SiO$_{2}$(101) (α-cristobalite, 4.9 single silanols/nm²), reaction O-Sn(iPr)(NMe2)2* + NH3 → O-Sn(iPr)(NH2)(NMe2)* + HNMe2 (co-reactant's ligand exchange; following O-H* + Sn(iPr)(NMe2)3 → O-Sn(iPr)(NMe2)2* + HNMe2; the grafted Sn is bonded to one O of the surface), 1.63 nm² cell; r2SCAN+rVV10; zero-point vibrational energy (ZPVE) correction to the adsorption energy prior to reaction: 0.10 eV; vibrational zero-point energy of the separated products relative to the separated reactants: 0.11 eV
β-Si3N4(0001) with 6.0 NH2 and 6.0 NH per nm², reaction N-Zr(NEtMe)3* + N2H4 → N-Zr(NEtMe)2(NHNH2)* + HNEtMe (co-reactant's ligand exchange; following N-H* + Zr(NEtMe)4 → N-Zr(NEtMe)3* + HNEtMe; the grafted Zr is bonded to one NH and one NH2 of the surface), 1.50 nm² cell; r2SCAN+rVV10 (remark: includes a rearrangement of the surface); zero-point vibrational energy (ZPVE) correction to the adsorption energy prior to reaction: 0.04 eV
bare Si(001) slab with 2×1 surface periodicity, reaction Al(CH3)3(g) → Al(CH3)2* + CH3* (dissociative adsorption; the two halves go to neighbouring atoms of two dimers in one row) at whichever two nearby dimer atoms give the lowest path (bare Si and bare Si), 2.36 nm² cell; r2SCAN+rVV10; zero-point vibrational energy (ZPVE) correction to the adsorption energy prior to reaction: 0.01 eV